Calculations on a vacancy of Hf next to interstitial H in HfO2 in Pca21 (charge -1, C1 symmetry, local vibrational mode: the highest of 3, mainly a stretch of O-H) with RPBE at r2SCAN's lattice yield a mode frequency (harmonic) of 3375 1/cm.
With HSE06-D3(BJ), we obtain for the band of the O-H stretch of weakly hydrogen-bonded OH bonded to Si (the 3rd highest in wavenumber of 3 such; one mode per cell) at the reacting site after the step O-H* + HfI4 → O-HfI3* + HI on α-cristobalite SiO2(101) with 4.9 single silanols per nm² (1.6 nm² cell) (remark: such values missed their lab check in r2SCAN+rVV10; the product may have lower forms) a harmonic normal-mode frequency of 3683 1/cm.
Calculations on the band of the O-H stretch of OH bonded to Ga (one mode per cell) at the reacting site before the step O-SiH3* + H2O → O-SiH2(OH)* + H2 (earlier: SiH3(NiPr2) binds at O-H and loses NiPr2 as HNiPr2) on InGaZnO4 (amorphous, surface OH: 6.9 nm⁻²) (cell area 1.2 nm²) with r2SCAN+rVV10 (remark: such values missed their lab check in r2SCAN+rVV10; one small patch, and a learned potential made the glass) yield a harmonic normal-mode frequency of 3804 1/cm, a 0→1 transition wavenumber (Morse oscillator estimate) of 3619 1/cm and a harmonic wavenumber after deuteration (H → D) of 2769 1/cm.
With rev-vdW-DF2, we obtain for the band of the antisymmetric Si-N stretch of NH bonded to two Si (2 modes per cell) at the reacting site before the step N-H* + HfBr4 → N-HfBr3* + HBr on β-phase Si3N4 (0001) surface with areal densities of 6.0 NH2/nm² and 6.0 NH/nm² (cell area 1.5 nm²) (remark: such values missed their lab check in r2SCAN+rVV10; less sure, as it couples to atoms that were held) an intensity-weighted harmonic frequency ΣI_iω_i/ΣI_i of 925 1/cm.
Calculations on the band of the N-C stretch of CH3 bonded to N (one mode per cell) at the reacting site after the step NMe2* → NMe* + CH3* (earlier: NMe2 is adsorbed alone) on pristine Ru(0001) slab (cell area 1.0 nm²) with r2SCAN+rVV10 (remark: such values missed their lab check in r2SCAN+rVV10; the product may have lower forms) yield a harmonic normal-mode frequency of 1071 1/cm.
Calculations on the band of the bend of OH bonded to two Al (the 3rd highest in wavenumber of 7 such; one mode per cell) at the reacting site before the step O-H* + (O)2MoF4* → (O)3MoF3* + HF (earlier: MoF6 binds at O-H and loses F as HF, then the grafted group loses F as HF to another O-H) on α-Al2O3(0001) (hydroxylated, bridging OH: 15.3 nm⁻²) (cell area 1.4 nm²) with rev-vdW-DF2 (remark: such values missed their lab check in r2SCAN+rVV10) yield a harmonic normal-mode frequency of 879 1/cm.
Calculations on the band of the Ge-H stretch of GeH bonded to three Ge (one mode per cell) beside the reacting site before the step SiH2Cl2(g) → SiHCl2* + H* (at two bonded surface atoms (bare Ge and bare Ge)) on otherwise hydrogen-covered germanium (110) face (cell area 1.4 nm²) with rev-vdW-DF2 yield a harmonic normal-mode frequency of 1924 1/cm.
Calculations on the (W_In–Al_In) defect complex in cubic In2O3 (charge +3, C1 symmetry, local vibrational mode: the only one found about its light atoms, mainly a stretch of O-Al) with HSE06 at r2SCAN's lattice (remark: its lab check passed, but had no case like this) yield a mode frequency (harmonic) of 666 1/cm.
With PBEsol, we obtain for the band of the bend of SiH bonded to three Si (6 modes per cell) beside the reacting site before the step SiHCl3(g) → SiCl3* + H* (at two bonded surface atoms (bare Si and bare Si)) on otherwise hydrogen-covered silicon (110) face (cell area 1.3 nm²) an intensity-weighted harmonic frequency ΣI_iω_i/ΣI_i of 588 1/cm.
With r²SCAN, we obtain for Mn on Ga's site next to interstitial Be in wurtzite GaN in P63mc (charge +1, Cs symmetry, local vibrational mode: the highest of 7) a mode frequency (harmonic) of 865 1/cm.
With PBEsol at r2SCAN's lattice, we obtain for Si_Sb in zinc-blende GaSb in F-43m (charge -1, Td symmetry, local vibrational mode: the only one, 3-fold degenerate) a harmonic wavenumber for a supercell of 64 lattice sites with single-k-point sampling of 349 1/cm.